DFT results

tetragonal Mo1 Nb3 W4 [I4/mmm], I4/mmm order with 50% unlike pairs; SCAN+rVV10; mean density of states in a window of roughly ±0.4 eV centred on EF 0.507 states/eV per atom